Calculated properties

formula & space group & method & result \\
\hline
CeScO3 & Pnma & r²SCAN+U & maximum integrated spin magnetization within an atomic sphere 0.93 μ_B; E(best non-AM order) − E(best AM order) -0.1 meV per magnetic atom \\
ZrNiRhAu & #47 & DFT (r2SCAN) & density of states at the Fermi energy including spin-orbit interaction 0.14 per eV per atom \\